Simulation summary

Sr4Li4AlSn3 (P3m1)
functional: SevenNet-l3i5 (machine-learned potential)
average volume per atom: 28.8 A^3/atom

MgCdZn3Se5 (Imm2)
functional: GGA-PBEsol
average volume per atom: 24.2 A^3/atom